Simulation summary

compound; space group; case; functional; result
monoclinic InSnIBr2; C2/m, monoclinic; -; r2SCAN+SOC; mixing enthalpy with respect to C2/m InSnI3 and C2/m InSnBr3 2.074 meV/atom
trigonal Cu3CdZn2S6; P3m1, trigonal; -; HSE; calculated E_gap 0.00 eV
rhombohedral RbCrS2; R3m, rhombohedral; +2% biaxial strain in (10-10), no Poisson relaxation; PBEsol+DMFT; calculated E_gap 1.57 eV
orthorhombic TiNb2Al9; Fmmm, orthorhombic; under 5 GPa pressure; GGA-PBEsol; calculated E_gap 0.00 eV